Relaxed structures from a DFT study of these cases:
- C on O's site with added H near the interface of amorphous HfO2 on amorphous InGaZnO4
- C on O's site near the interface of amorphous HfO2 on amorphous InGaZnO4

They can include metastable forms and reference structures, such as a clean host or a free molecule. Learned potentials proposed many of the starting structures, and made any amorphous part.

A periodic cell (CGa20Hf40In20O159Zn20, charge -1, net moment 1 μB), relaxed in r2SCAN:
260
Lattice="11 0 0 0 11 0 0 0 26.3517" pbc="T T T"
O 7.856 1.038 0.018
In 1.744 9.29 0.056
O 6.045 8.406 0.194
O 5.255 0.063 0.384
Ga 1.055 4.984 0.437
O 4.364 5.758 0.423
O 10.498 7.61 0.389
O 3.409 8.259 0.632
Zn 5.303 2.036 1.023
In 9.641 2.351 0.978
C 10.767 6.372 1.047
O 7.195 5.473 1.61
O 7.691 9.802 1.615
Zn 6.91 7.47 1.73
O 0.679 10.048 1.668
In 9.704 9.214 1.762
In 4.793 9.563 1.818
In 1.799 0.933 1.867
Ga 9.085 5.629 1.869
O 0.637 2.623 1.961
O 3.661 2.034 2.121
Zn 7.359 0.647 2.168
O 1.932 5.135 2.197
O 6.675 2.485 2.311
In 3.64 6.503 2.277
O 8.691 7.429 2.518
O 9.295 3.891 2.592
O 9.201 1.099 2.753
Ga 0.684 6.582 2.779
O 5.281 7.75 2.839
O 3.127 10.39 2.771
Zn 3.043 3.628 2.931
Zn 6.327 4.269 2.952
O 1.986 7.811 2.983
O 5.834 10.831 3.365
O 4.573 4.825 3.482
Ga 1.519 9.531 3.566
Zn 4.177 0.863 3.681
In 0.185 3.806 3.726
Zn 8.3 2.574 3.882
O 10.391 9.205 3.865
O 1.176 0.473 4.027
O 10.684 5.898 4.156
In 10.144 0.303 4.548
O 2.058 3.731 4.642
O 7.538 5.921 4.581
In 9.122 7.457 4.61
In 5.73 7.136 4.817
Ga 6.814 10.308 4.831
O 3.586 6.721 4.957
O 7.264 8.582 5.004
O 10.174 2.623 5.14
O 6.83 3.181 5.059
O 8.168 0.547 5.264
O 3.739 1.58 5.391
O 2.02 9.338 5.418
In 3.616 4.705 5.598
Ga 7.199 4.744 5.943
Zn 5.435 2.071 6.028
In 1.979 0.561 6.059
Ga 2.942 7.93 6.147
O 5.95 0.012 6.326
O 5.561 5.507 6.396
O 10.941 10.726 6.48
O 9.824 7.56 6.592
O 4.714 8.392 6.709
Zn 0.352 8.785 6.795
Ga 10.618 3.041 6.889
Ga 7.728 0.926 7.075
O 8.288 4.888 7.432
O 0.029 4.736 7.477
O 1.778 7.411 7.457
Ga 4.837 10.082 7.46
O 0.977 1.907 7.596
O 3.209 4.45 7.643
Ga 9.73 6.074 7.618
O 6.44 2.188 7.705
O 9.175 2.156 7.734
O 3.098 10.658 7.69
Zn 5.529 6.915 7.76
Zn 1.691 5.585 8.131
O 8.448 10.597 8.131
In 10.391 0.409 8.445
O 7.166 7.253 8.72
In 7.791 3.425 8.918
O 0.555 9.537 8.853
Zn 2.017 2.273 9.145
O 5.695 10.354 9.052
Ga 4.179 4.503 9.286
O 4.482 6.41 9.299
In 7.544 9.175 9.284
Ga 2.345 9.973 9.254
Zn 5.495 1.353 9.421
O 10.237 6.653 9.367
O 3.926 2.641 9.566
O 6.075 4.455 10.047
O 3.608 8.87 10.001
Ga 10.87 8.32 10.078
O 2.365 5.386 10.168
O 2.149 0.447 10.291
O 7.15 1.951 10.293
O 10.068 0.96 10.43
O 8.958 3.965 10.634
In 6.319 6.567 10.572
Ga 3.125 7.121 10.564
O 9.26 9.03 10.646
Ga 9.607 5.679 10.809
O 1.35 2.73 10.97
O 1.363 7.905 11.097
O 6.469 8.755 11.141
Ga 4.893 9.825 11.069
O 5.072 0.642 11.317
In 8.267 0.599 11.344
Zn 0.627 0.635 11.549
In 3.397 1.808 11.564
Zn 6.763 3.347 11.696
Ga 1.698 4.385 11.67
O 8.169 6.427 11.673
O 10.969 5.183 11.948
O 4.54 6.734 11.921
O 3.51 3.888 12.16
In 9.82 3.222 12.465
In 8.565 8.445 12.579
O 0.313 10.002 12.614
O 4.178 9.392 12.752
O 7.913 2.159 12.91
Ga 4.477 5.194 12.895
Ga 1.049 8.357 12.964
O 8.162 10.521 13.098
O 10.782 1.591 13.248
O 6.22 4.536 13.188
O 2.685 1.044 13.369
O 10.392 7.5 13.388
Zn 5.492 8.208 13.392
O 2 6.716 13.461
O 1.218 3.951 13.621
Zn 7.782 5.816 13.729
O 7.197 7.64 13.886
O 9.387 4.606 14.047
Zn 10.221 10.751 13.95
Hf 0.226 5.741 14.137
Zn 3.295 10.327 14.133
Hf 1.439 2.142 14.461
Hf 7.469 1.025 14.653
O 4.264 5.514 14.727
O 1.861 8.885 14.749
O 5.693 2.303 15.078
Hf 3.005 7.149 15.244
O 4.729 8.224 15.277
Hf 5.713 4.282 15.396
O 9.002 10.946 15.472
O 0.697 0.373 15.579
O 6.104 10.873 15.688
O 8.46 2.417 15.778
O 7.364 5.283 15.773
O 2.893 2.64 15.854
O 1.662 5.679 15.85
O 10.218 6.067 15.941
O 0.126 2.859 15.963
O 3.391 10.738 16.058
Hf 9.224 4.315 16.242
Hf 4.53 1.307 16.491
Hf 10.049 1.22 16.642
Hf 5.875 9.082 16.679
Hf 1.366 9.777 16.69
O 7.595 8.189 16.891
O 2.466 7.894 17.111
O 10.848 8.333 17.154
O 5.377 4.294 17.325
Hf 1.775 3.404 17.465
Hf 0.629 6.47 17.453
O 10.897 4.397 17.696
O 5.155 7.434 17.86
O 10.486 10.665 17.909
O 5.857 1.488 18.005
O 8.336 4.679 18.041
Hf 6.81 6.162 18.121
Hf 9.081 8.863 18.133
O 3.495 2.329 18.254
O 9.396 2.088 18.375
O 2.27 10.301 18.358
O 5.174 9.943 18.479
O 1.071 1.995 18.633
O 2.139 5.192 18.551
O 8.009 10.511 18.606
Hf 3.658 8.524 18.942
Hf 5.254 3.234 19.105
O 8.14 7.284 19.168
O 10.601 6.196 19.338
Hf 9.826 3.94 19.379
O 1.754 7.794 19.57
Hf 6.341 0.285 19.731
Hf 9.672 0.524 19.705
Hf 2.594 0.92 19.653
O 5.903 5.316 19.666
O 6.903 2.497 20.093
O 10.018 8.961 20.054
O 4.588 1.326 20.349
Hf 1.395 5.817 20.354
O 4.321 7.629 20.615
O 3.051 9.97 20.563
O 0.501 0.214 20.668
O 4.21 3.867 20.745
O 0.497 4.074 20.703
O 8.735 4.956 20.734
O 9.648 2.325 20.874
Hf 0.991 9.139 20.861
O 8.145 0.147 20.995
Hf 9.255 7.017 20.959
O 2.311 2.061 21.358
O 5.916 10.065 21.444
Hf 4.703 5.736 21.505
Hf 7.553 3.558 21.673
O 0.274 7.189 21.667
O 7.686 8.047 21.794
Hf 0.428 2.337 21.89
O 2.602 5.992 21.938
O 6.555 5.239 22.235
Hf 4.167 2.375 22.304
Hf 4.179 9.295 22.254
O 2.14 8.777 22.512
Hf 7.706 9.961 22.567
O 6.21 2.411 22.832
O 4.005 0.291 22.855
O 9.072 6.294 22.947
O 4.208 4.344 23.147
O 5.137 7.502 23.091
O 9.754 9.283 23.076
O 8.634 3.31 23.337
Hf 1.607 7.055 23.405
O 0.733 0.981 23.458
O 0.426 3.521 23.516
Hf 7.129 6.769 23.477
O 8.677 0.549 23.76
O 3.347 2.234 24.327
O 7.548 8.649 24.339
O 6.272 0.126 24.386
Hf 10.418 10.768 24.39
Hf 9.718 4.616 24.49
O 0.092 6.253 24.461
O 3.96 9.313 24.52
Hf 7.394 2.036 24.599
O 2.983 6.401 24.655
O 0.664 8.913 24.696
Hf 9.719 7.824 24.76
Hf 4.166 0.288 24.875
O 5.866 5.827 24.867
Hf 1.26 2.33 25.041
Hf 4.134 4.364 25.126
O 8.478 6.202 25.262
Hf 4.57 7.441 25.387
O 5.641 3.025 25.676
O 8.373 3.528 25.783
O 10.797 1.145 25.894
O 9.332 9.641 25.853
Hf 7.241 10.063 25.944
O 10.865 3.721 25.957
O 2.344 3.912 25.959
O 2.396 0.4 26.052
Zn 6.948 4.841 26.188

A periodic cell (CGa20Hf40In20O159Zn20, charge -2), relaxed in r2SCAN:
260
Lattice="11 0 0 0 11 0 0 0 26.3517" pbc="T T T"
O 7.923 1.188 0.017
O 6.098 8.379 0.079
In 1.748 9.188 0.282
O 5.207 0.074 0.442
O 4.329 5.712 0.427
C 10.336 5.21 0.525
O 3.505 8.251 0.686
Ga 1.062 4.444 0.868
Zn 5.252 2.013 1.055
In 9.627 2.12 1.059
O 0.237 7.709 1.098
O 7.605 9.824 1.498
O 7.198 5.357 1.645
Zn 6.987 7.408 1.555
In 4.909 9.557 1.827
O 0.718 10.221 1.763
In 1.877 0.99 1.883
O 0.715 2.787 1.901
In 9.674 9.478 1.862
Zn 7.315 0.62 2.108
Ga 9.078 5.439 2.053
O 3.634 2.119 2.206
O 1.982 5.338 2.222
In 3.738 6.56 2.277
O 8.781 7.431 2.28
O 6.621 2.387 2.424
O 9.315 0.706 2.64
Ga 0.758 6.774 2.613
O 9.195 3.597 2.765
O 5.423 7.738 2.795
O 3.204 10.424 2.775
Zn 6.308 4.21 3.011
Zn 3.073 3.68 3.098
O 2.073 7.884 3.114
O 5.848 10.825 3.405
O 4.586 4.869 3.514
O 10.484 5.91 3.62
Ga 1.619 9.629 3.598
Zn 4.225 0.88 3.721
In 0.118 3.815 3.802
O 10.394 9.22 3.909
O 1.217 0.572 4.049
Zn 8.161 2.455 4.008
O 7.621 5.981 4.545
In 9.125 7.542 4.498
In 10.19 0.315 4.609
O 1.991 3.935 4.683
In 5.8 7.215 4.807
Ga 6.84 10.383 4.865
O 3.669 6.809 4.96
O 7.335 8.666 4.989
O 6.739 3.3 5.077
O 8.163 0.708 5.217
O 10.225 2.586 5.212
O 3.723 1.685 5.38
O 2.087 9.441 5.447
In 3.672 4.807 5.635
Ga 7.245 4.837 5.939
In 2.006 0.626 6.103
Zn 5.378 2.187 6.102
Ga 3.004 8.012 6.144
O 5.977 0.1 6.342
O 5.633 5.637 6.389
O 9.934 7.509 6.457
O 10.967 10.736 6.506
O 4.769 8.482 6.713
Zn 0.385 8.799 6.795
Ga 10.642 3.058 6.954
Ga 7.729 1.002 7.097
O 0.084 4.774 7.431
O 8.34 4.92 7.417
O 1.829 7.447 7.427
Ga 4.876 10.156 7.488
O 0.99 1.917 7.644
Ga 9.775 6.109 7.594
O 6.445 2.263 7.719
O 3.261 4.485 7.651
O 3.141 10.736 7.727
O 9.181 2.188 7.774
Zn 5.565 7.006 7.779
O 8.464 10.6 8.046
Zn 1.733 5.623 8.13
In 10.389 0.416 8.471
O 7.218 7.293 8.723
In 7.791 3.497 8.934
O 0.593 9.557 8.861
O 5.738 10.415 9.074
Zn 2.032 2.287 9.185
Ga 4.199 4.541 9.311
O 4.511 6.461 9.297
O 10.295 6.68 9.337
In 7.582 9.218 9.295
Ga 2.378 10.008 9.27
Zn 5.497 1.398 9.438
O 3.936 2.668 9.59
O 3.646 8.913 10.018
O 6.08 4.492 10.062
Ga 10.916 8.337 10.09
O 2.411 5.399 10.159
O 2.168 0.466 10.326
O 7.154 2.004 10.285
O 10.049 0.96 10.454
O 9.061 3.979 10.565
In 6.346 6.6 10.576
Ga 3.161 7.152 10.57
O 9.294 9.021 10.644
Ga 9.658 5.699 10.784
O 1.338 2.746 10.983
O 1.408 7.91 11.105
O 6.492 8.768 11.138
Ga 4.928 9.852 11.103
In 8.213 0.588 11.325
O 5.112 0.673 11.354
Zn 0.627 0.627 11.555
In 3.412 1.817 11.591
O 8.203 6.415 11.649
Zn 6.697 3.309 11.719
Ga 1.716 4.4 11.663
O 0.015 5.221 11.931
O 4.555 6.754 11.926
O 3.515 3.9 12.161
In 9.825 3.187 12.399
In 8.582 8.427 12.574
O 0.324 9.98 12.595
O 4.217 9.413 12.781
O 7.897 2.136 12.887
Ga 4.465 5.22 12.901
Ga 1.068 8.343 12.978
O 8.131 10.495 13.076
O 10.781 1.576 13.239
O 6.189 4.512 13.176
O 2.686 1.024 13.366
O 10.408 7.494 13.388
Zn 5.506 8.214 13.436
O 2.023 6.702 13.472
O 1.229 3.935 13.611
Zn 7.777 5.774 13.688
O 7.207 7.603 13.859
Zn 10.211 10.729 13.91
O 9.402 4.578 13.977
Hf 0.234 5.718 14.114
Zn 3.294 10.316 14.159
Hf 1.441 2.13 14.453
Hf 7.433 0.972 14.623
O 4.261 5.508 14.737
O 1.861 8.862 14.758
O 5.664 2.256 15.079
Hf 2.998 7.133 15.274
O 4.716 8.214 15.303
Hf 5.688 4.235 15.388
O 8.973 10.882 15.421
O 0.697 0.334 15.531
O 8.451 2.367 15.696
O 7.355 5.214 15.677
O 6.095 10.839 15.723
O 2.896 2.613 15.855
O 0.115 2.815 15.934
O 1.666 5.646 15.851
O 10.21 6.023 15.901
O 3.375 10.719 16.071
Hf 9.205 4.271 16.172
Hf 4.524 1.268 16.528
Hf 10.024 1.167 16.555
Hf 5.843 9.047 16.743
Hf 1.319 9.755 16.702
O 7.524 8.06 16.901
O 2.411 7.867 17.142
O 10.807 8.275 17.117
O 5.394 4.289 17.329
Hf 0.602 6.429 17.431
Hf 1.775 3.374 17.463
O 10.894 4.357 17.648
O 10.492 10.615 17.81
O 8.315 4.609 17.935
O 5.098 7.415 17.888
O 5.86 1.489 18.041
Hf 6.75 6.107 18.107
Hf 9.039 8.773 18.109
O 9.322 1.98 18.268
O 3.471 2.292 18.271
O 2.247 10.306 18.348
O 5.117 9.936 18.502
O 7.952 10.413 18.545
O 2.112 5.151 18.568
O 1.021 2.028 18.668
Hf 3.555 8.529 18.986
Hf 5.229 3.236 19.147
O 8.121 7.197 19.168
Hf 9.834 3.764 19.274
O 10.589 6.155 19.293
Hf 9.687 0.414 19.621
Hf 6.324 0.266 19.734
Hf 2.543 0.878 19.695
O 5.83 5.319 19.667
O 1.673 7.795 19.667
O 9.965 8.996 19.958
O 6.859 2.555 20.166
O 4.562 1.294 20.376
Hf 1.364 5.784 20.363
O 8.618 4.78 20.462
O 0.529 0.18 20.606
O 4.268 7.617 20.622
O 3.021 9.953 20.589
O 9.756 2.187 20.685
O 4.154 3.843 20.769
O 0.378 4.085 20.811
O 8.121 0.19 20.913
Hf 9.246 6.687 20.873
Hf 0.806 9.137 21
O 2.239 2.031 21.416
O 6 9.933 21.417
Hf 4.652 5.739 21.545
Hf 7.554 3.6 21.745
O 0.151 7.077 21.692
O 7.921 7.842 21.841
Hf 0.333 2.264 21.925
O 2.547 5.961 21.959
Hf 4.197 9.247 22.232
Hf 4.143 2.342 22.303
O 6.461 5.223 22.25
Hf 7.921 9.78 22.377
O 2.087 8.739 22.563
O 10.096 9.562 22.6
O 8.858 5.591 22.746
O 4.055 0.236 22.834
O 6.192 2.422 22.838
O 5.07 7.404 23.049
O 8.895 2.785 23.079
O 4.126 4.285 23.198
O 0.68 0.781 23.441
Hf 1.548 7.015 23.412
Hf 7.187 6.742 23.533
O 0.394 3.353 23.672
O 8.563 0.115 23.995
O 7.228 8.811 24.081
Hf 9.631 4.458 24.235
O 3.299 2.109 24.293
O 0.011 6.092 24.321
Hf 10.449 10.418 24.378
O 6.149 0.323 24.549
Hf 7.43 1.932 24.451
O 3.979 9.268 24.49
O 2.909 6.372 24.706
Hf 4.157 0.225 24.876
O 5.829 5.867 24.869
O 0.665 8.651 24.882
Hf 1.317 2.012 24.977
O 7.844 3.83 25.02
O 8.457 6.492 25.133
Hf 3.951 4.366 25.168
Hf 4.569 7.427 25.332
O 5.403 3.12 25.848
Hf 10.174 7.21 25.757
Hf 7.292 10.042 25.786
O 10.773 1.053 25.871
O 9.353 9.314 25.925
O 2.144 3.688 25.964
O 2.368 0.341 26.067
O 10.102 3.834 26.195
Zn 6.685 4.742 26.256

A periodic cell (CGa20Hf40In20O159Zn20, charge +3, net moment 1 μB), relaxed in r2SCAN:
260
Lattice="11 0 0 0 11 0 0 0 26.3517" pbc="T T T"
O 7.834 0.913 0.033
O 6.027 8.282 0.152
O 5.255 10.938 0.377
C 0.238 6.306 0.632
In 1.468 8.302 0.644
O 4.914 4.651 0.721
O 3.519 7.918 0.671
Ga 1.17 4.424 0.8
O 10.065 6.415 0.753
In 9.408 2.319 0.861
Zn 5.148 1.959 0.983
O 7.54 9.683 1.645
O 0.665 10.028 1.603
In 1.813 0.876 1.685
Zn 7.133 7.637 1.73
O 7.283 5.606 1.815
In 4.727 9.47 1.772
O 0.88 2.863 1.934
In 4.117 6.205 1.879
In 9.612 9.663 1.901
Zn 7.204 0.565 2.023
O 2.26 5.287 2.131
O 3.627 1.983 2.205
O 6.615 2.391 2.273
Zn 6.072 4.185 2.485
O 9.221 0.894 2.585
O 8.901 7.556 2.635
O 9.164 3.72 2.692
O 3.063 10.304 2.734
O 5.334 7.673 2.826
O 1.502 7.837 2.828
Ga 8.87 5.619 2.869
Zn 3.066 3.589 2.989
O 5.734 10.8 3.336
Ga 1.406 9.581 3.549
O 4.624 4.829 3.597
Zn 4.062 0.775 3.722
In 0.067 3.593 3.733
Ga 1.516 6.191 3.696
Zn 7.969 2.473 3.813
O 10.675 5.722 3.777
O 1.162 0.606 3.966
O 10.348 9.467 3.954
O 1.923 4.228 4.495
In 10.136 0.472 4.633
O 7.887 5.965 4.579
In 5.89 7.224 4.739
In 9.225 7.822 4.694
Ga 6.761 10.417 4.79
O 2.962 6.633 4.896
O 7.311 8.714 5.023
O 6.747 3.217 5.14
O 8.087 0.708 5.19
O 3.621 1.765 5.34
O 10.223 2.579 5.268
O 1.974 9.385 5.363
In 3.687 4.733 5.583
Ga 7.262 4.783 5.883
In 1.951 0.588 6.068
Zn 5.336 2.106 6.082
Ga 2.869 7.98 6.133
O 5.835 0.081 6.235
O 5.634 5.73 6.178
O 4.695 8.361 6.482
O 10.945 10.774 6.509
O 9.95 7.558 6.583
Zn 0.385 8.854 6.927
Ga 10.632 3.081 7.003
Ga 7.712 1.005 7.068
O 8.275 4.912 7.419
Ga 4.818 10.049 7.371
O 0.053 4.8 7.46
O 1.83 7.497 7.549
O 0.994 1.936 7.618
O 3.301 4.517 7.577
O 3.07 10.58 7.623
O 6.407 2.202 7.71
Ga 9.712 6.099 7.651
Zn 5.507 6.971 7.728
O 9.157 2.194 7.769
O 8.437 10.602 8.013
Zn 1.736 5.624 8.134
In 10.359 0.423 8.474
O 7.16 7.293 8.645
In 7.753 3.446 8.946
O 0.533 9.567 8.873
O 5.703 10.343 8.92
Zn 2.013 2.248 9.187
O 4.493 6.421 9.242
In 7.528 9.214 9.244
Ga 4.19 4.506 9.306
Ga 2.349 9.962 9.252
Zn 5.484 1.32 9.415
O 10.21 6.686 9.372
O 3.925 2.648 9.534
O 6.082 4.472 10.017
O 3.622 8.869 9.976
O 2.387 5.37 10.114
Ga 10.852 8.349 10.115
O 2.144 0.444 10.264
O 7.143 1.927 10.291
O 10.074 0.967 10.432
In 6.322 6.602 10.54
Ga 3.125 7.121 10.542
O 8.946 3.972 10.631
O 9.229 9.08 10.608
Ga 9.601 5.685 10.819
O 1.353 2.723 10.974
O 1.369 7.904 11.072
O 6.46 8.78 11.076
Ga 4.863 9.787 11.111
O 5.033 0.603 11.251
In 8.297 0.639 11.389
Zn 0.642 0.612 11.566
In 3.402 1.812 11.57
O 8.158 6.46 11.631
Zn 6.794 3.356 11.708
Ga 1.705 4.382 11.662
O 10.981 5.177 11.916
O 4.537 6.729 11.858
O 3.523 3.901 12.112
In 9.851 3.227 12.473
In 8.575 8.459 12.568
O 0.266 9.955 12.578
O 4.172 9.36 12.778
O 7.931 2.17 12.91
Ga 4.481 5.211 12.87
Ga 1.048 8.332 12.966
O 8.116 10.513 13.079
O 10.776 1.557 13.217
O 6.224 4.553 13.155
O 2.657 1.003 13.331
O 10.382 7.472 13.346
O 2.003 6.694 13.44
Zn 5.505 8.228 13.458
O 1.199 3.923 13.592
Zn 7.785 5.823 13.735
O 7.21 7.643 13.866
O 9.381 4.608 14.022
Zn 10.262 10.724 13.983
Hf 0.228 5.725 14.131
Zn 3.271 10.306 14.15
Hf 1.431 2.116 14.453
Hf 7.465 1.001 14.658
O 4.268 5.511 14.696
O 1.843 8.855 14.746
O 5.692 2.28 15.041
Hf 3.001 7.123 15.245
O 4.719 8.211 15.303
Hf 5.71 4.26 15.364
O 9.003 10.922 15.462
O 0.686 0.335 15.564
O 6.1 10.848 15.688
O 8.459 2.393 15.781
O 2.891 2.625 15.814
O 7.356 5.271 15.764
O 1.663 5.648 15.835
O 0.119 2.829 15.938
O 10.22 6.046 15.926
O 3.372 10.72 16.062
Hf 9.217 4.295 16.227
Hf 4.524 1.286 16.462
Hf 10.045 1.196 16.647
Hf 5.864 9.066 16.709
Hf 1.348 9.741 16.703
O 7.576 8.145 16.914
O 2.444 7.854 17.119
O 10.838 8.294 17.17
O 5.364 4.263 17.287
Hf 1.778 3.378 17.435
Hf 0.629 6.431 17.447
O 10.896 4.365 17.673
O 5.138 7.406 17.865
O 10.469 10.627 17.916
O 5.849 1.448 17.983
O 8.341 4.654 18.029
Hf 6.821 6.144 18.079
Hf 9.078 8.82 18.144
O 3.485 2.295 18.218
O 9.391 2.053 18.385
O 2.272 10.241 18.371
O 2.133 5.159 18.541
O 5.151 9.908 18.511
O 1.06 1.946 18.582
O 7.995 10.464 18.64
Hf 3.636 8.471 18.943
Hf 5.248 3.205 19.047
O 8.151 7.233 19.168
Hf 9.838 3.907 19.359
O 10.619 6.136 19.356
Hf 2.558 0.885 19.61
O 5.91 5.274 19.632
O 1.746 7.754 19.625
Hf 6.322 0.256 19.714
Hf 9.65 0.486 19.708
O 6.878 2.446 20.069
O 10.025 8.889 20.084
O 4.555 1.288 20.315
Hf 1.411 5.747 20.36
O 4.305 7.585 20.617
O 2.977 9.936 20.627
O 0.451 0.178 20.699
O 4.141 3.86 20.652
O 0.501 4.001 20.706
O 8.743 4.903 20.728
O 9.604 2.304 20.887
Hf 9.277 6.954 20.929
Hf 0.975 9.075 20.935
O 8.147 0.117 21.042
O 2.27 2.006 21.327
Hf 4.736 5.683 21.414
O 5.907 10.032 21.456
Hf 7.602 3.459 21.632
O 0.291 7.1 21.716
O 7.715 8.003 21.816
Hf 0.395 2.26 21.889
O 2.623 5.902 21.973
Hf 4.146 2.373 22.184
O 6.584 5.179 22.196
Hf 4.144 9.339 22.251
O 2.114 8.687 22.642
Hf 7.669 9.916 22.562
O 4.003 0.323 22.846
O 6.226 2.328 22.776
O 9.093 6.243 22.941
O 4.324 4.325 23.083
O 5.143 7.509 23.067
O 9.864 9.182 23.176
O 8.624 3.193 23.351
Hf 7.122 6.671 23.43
Hf 1.651 6.907 23.429
O 0.679 0.885 23.519
O 0.351 3.464 23.523
O 8.734 0.378 23.913
O 3.203 2.327 24.093
O 7.563 8.564 24.321
O 6.321 10.99 24.299
Hf 7.349 1.91 24.523
Hf 9.69 4.536 24.461
O 0.074 6.169 24.493
O 4.041 9.402 24.5
Hf 9.7 7.76 24.624
Hf 10.503 10.655 24.571
Hf 4.202 0.471 24.846
O 3.049 6.336 24.81
O 5.781 5.819 24.925
Hf 1.268 2.277 25.015
Hf 4.186 4.175 25.039
Hf 4.604 7.584 25.125
O 0.604 8.691 25.063
O 8.405 6.127 25.179
O 5.394 2.413 25.432
O 8.177 3.483 25.783
O 2.388 3.816 25.938
Hf 7.207 9.947 25.879
O 2.501 0.785 26.019
O 10.807 1.094 26.027
O 10.764 3.699 26.036
O 9.297 9.369 26.022
Zn 7.052 5.072 26.295
